Q: What does r2SCAN+rVV10 give for a Mg(0001) coating on YOF(0001) (rhombohedral oxyfluoride type)?
A: The metal–substrate distance is 2.17 angstrom.

Q: What does HSE06 with spin–orbit coupling give for InP/Zn0.1875Cd0.8125S on InP(110)?
A: The ΔE_v (InP relative to Zn0.1875Cd0.8125S) is 0.875 eV, the calculated E_g(InP) is 1.384 eV and the calculated E_g(Zn0.1875Cd0.8125S) is 2.089 eV.

Task: estimate the r2SCAN+rVV10 with HSE06 band edges result for tetragonal ZnSiAs2(110) covered by tetragonal CuGaSe2(110) (remark: not checked against measurements).
Answer: ΔE_v (CuGaSe2 relative to ZnSiAs2) -0.26 eV and ΔE_c (CuGaSe2 relative to ZnSiAs2) -0.59 eV

Q: What does r2SCAN+rVV10 give for the cubic LaPt2(110)/hexagonal CaP(10-10) interface?
A: The shortest distance across the interface is 2.50 angstrom and the interface dipole barrier is 0.53 eV.

Q: What does r2SCAN give for PdTe2 on Cd2SeTe(001)?
A: The interface energy per unit area is 0.59 J/m².

Q: What does r2SCAN give for crystalline Nb3TaN4/ZrO2, interfacial oxygen 2 nm⁻² (remark: a learned potential made the glass)?
A: The separated-electrode WF is 5.179 eV and the work per unit area to separate the interface without relaxation is 4.112 J/m².

Q: What does r2SCAN with HSE06 band edges give for crystalline MoNi/HfSiO4, interfacial oxygen 2 nm⁻² (remark: a learned potential made the glass; doubtful)?
A: The Schottky barrier height for holes is 4.306 eV.

Q: What does r2SCAN+rVV10 give for the cubic YMg(100)/orthorhombic Ca2Sn(001) interface?
A: The shortest distance across the interface is 3.08 angstrom and the interface dipole barrier is 0.19 eV.

Q: What does r2SCAN+rVV10 with HSE06 band edges give for tetragonal ZnSnAs2(100) covered by monoclinic Ga2O3(100)?
A: The ΔE_v (Ga2O3 relative to ZnSnAs2) is -3.49 eV and the ΔE_c (Ga2O3 relative to ZnSnAs2) is 0.03 eV.

Task: estimate the r2SCAN+rVV10 result for the L21 Co2FeAl(100)/monoclinic CuAl(001) interface.
Answer: work of separation 4.90 J/m², shortest distance across the interface 2.34 angstrom and work function of Co2FeAl minus that of CuAl 0.20 eV

Q: What does r2SCAN+rVV10 give for an Au(001) coating on CoSi(110) (FeSi type)?
A: The work of separation is 2.54 J/m², the adhesion work (no more than twice the surface energy of the metal) is 2.54 J/m², the contact angle is 34 deg and the metal–substrate distance is 1.63 angstrom.

Q: What does r2SCAN give for Pb in place of Ge or Si at the interface of Ge on Si(111) (1.95×10¹⁴ per cm²)?
A: The relative energy when substituting for Si in the bulk-like region of Si (main interface site = 0) is 0.08 eV, the relative energy ΔE (Si site, Si atomic layer 6, main interface site = 0) is 0.08 eV, the E(Si site, 3rd atomic layer of Si) − E(main interface site) is 0.07 eV, the site energy when replacing a host atom in the second silicon atomic layer, with the main interface site taken as zero is 0.09 eV, the relative energy when substituting for Si in the first Si atomic layer (main interface site = 0) is 0.00 eV and the site energy when replacing a host atom in the second germanium atomic layer, with the main interface site taken as zero is 0.10 eV.

Task: estimate the r2SCAN+rVV10 result for the marcasite-type CuSe2(010)/cubic TbHg(110) interface.
Answer: work of separation 3.22 J/m², shortest distance across the interface 2.69 angstrom and work function of CuSe2 minus that of TbHg 1.52 eV

Task: estimate the r2SCAN+rVV10 result for the cubic YB12(100)/rock-salt KF(100) interface.
Answer: shortest distance across the interface 2.30 angstrom and interface dipole barrier 2.54 eV

Q: What does r2SCAN+rVV10 with HSE06 band edges give for Fm-3m Pd(111) on P63/mmc MoTe2(0001) (remark: this method failed a lab check: a barrier's change between two metals on one substrate)?
A: The Schottky barrier height for electrons is 0.60 eV and the Schottky barrier height for holes is 0.61 eV.
Experiment gives Pd on MoTe2 a Schottky barrier for electrons of 0.42 eV (thin flake, using measured gap of 0.82 eV, FET transfer characteristics) and a Schottky barrier for holes of 0.4 eV (thin flake, using measured gap of 0.82 eV, FET transfer characteristics).

Task: estimate the r2SCAN+rVV10 result for Pm-3m ScPt(110) on P-4m2 Ga2AsP(100) [zincblende (110)] (remark: this method failed a lab check: work of separation).
Answer: work of separation 2.02 J/m²

Task: estimate the r2SCAN+rVV10 result for Fm-3m TbTe(100) on P42/nmc ZrO2(101).
Answer: shortest distance across the interface 2.18 angstrom and interface dipole barrier -0.07 eV

Q: What does r2SCAN+rVV10 with HSE06 band edges give for P-3m1 NiTe2(0001) on Fd-3m C(111) (remark: this method failed a lab check: a barrier's change between two metals on one substrate)?
A: The Schottky barrier height for electrons is 4.00 eV and the Schottky barrier height for holes is 1.30 eV.

Task: estimate the r2SCAN result for In in place of Ga at the interface of Pd(001) on GaN(0001) (0.71×10¹⁴ per cm²) (remark: an idealized interface; this method failed its lab check on Si and Ge).
Answer: E_seg (relative to bulk GaN) -0.95 eV and n-type SBH modulation by the interfacial dopant, relative to the undoped contact 0.05 eV

Task: estimate the r2SCAN+rVV10 result for the tetragonal CdSnP2(110)/tetragonal CuInSe2(110) interface.
Answer: work of separation 1.38 J/m², minimum film–substrate interatomic distance 2.22 angstrom and interface dipole potential step -0.05 eV

Q: What does r2SCAN+rVV10 give for F-43m BeS(110) on R-3 CaPtF6(01-12)?
A: The work of separation is 0.62 J/m², the shortest distance across the interface is 1.57 angstrom and the interface dipole barrier is 0.74 eV.

Task: estimate the dielectric-dependent PBE0 result for Ti0.6Zr0.4O2 on top of single-layer MoTe2 (remark: a learned potential made the glass; this method failed its lab check).
Answer: calculated insulator band gap 4.968 eV

Q: What does r2SCAN give for the 6H-SiC(0001)–Y3Si5 interface?
A: The interface energy per unit area is 1.85 J/m².

Task: estimate the r2SCAN+rVV10 result for the orthorhombic LaRh(010)/orthorhombic Ta3N5(001) interface.
Answer: shortest distance across the interface 2.09 angstrom and interface dipole barrier -0.57 eV

Task: estimate the r2SCAN+rVV10 result for P-6m2 ZrTe(10-10) on I-42d CuInS2(110).
Answer: shortest distance across the interface 3.01 angstrom and interface dipole barrier -0.47 eV

Task: estimate the r2SCAN result for the c-BN(001)–YAs interface.
Answer: interface energy per unit area 4.39 J/m²

Task: estimate the r2SCAN+rVV10 result for a Co(0001) coating on Sr-terminated SrHfO3(101) (orthorhombic perovskite type).
Answer: metal–substrate distance 2.52 angstrom

Task: estimate the r2SCAN+rVV10 result for the tetragonal Pb2ZrTiO6(110) [perovskite (100)]/rock-salt NiO(100) interface.
Answer: work of separation 2.42 J/m², shortest distance across the interface 2.07 angstrom and interface dipole barrier -0.55 eV

Task: estimate the r2SCAN+rVV10 result for the rhombohedral MoS2(0001)/InSe(0001) (P-6m2) interface.
Answer: work of separation 0.27 J/m², shortest distance across the interface 3.40 angstrom and interface dipole barrier 0.01 eV

Task: estimate the HSE06 result for Si→C substitution at the NiSi(001)/Si(001) junction interface (1.12×10¹⁴ cm⁻²) (remark: another sort of site lies lower; an idealized interface; the same calculation in r2SCAN failed its lab check).
Answer: n-type SBH modulation by the interfacial dopant, relative to the undoped contact -0.05 eV

Task: estimate the r2SCAN result for OsW/Al2O3 (remark: a learned potential made the glass).
Answer: separated-electrode WF 4.527 eV and work per unit area to separate the interface without relaxation 2.322 J/m²

Q: What does HSE06 with spin–orbit coupling give for Zn0.0625Cd0.9375Se/CdS0.5Se0.5 on MgSe0.75Te0.25(001)?
A: The ΔE_c (CdS0.5Se0.5 relative to Zn0.0625Cd0.9375Se) is 0.033 eV, the ΔE_v (Zn0.0625Cd0.9375Se relative to CdS0.5Se0.5) is 0.204 eV, the calculated E_g(Zn0.0625Cd0.9375Se) is 1.410 eV and the calculated E_g(CdS0.5Se0.5) is 1.647 eV.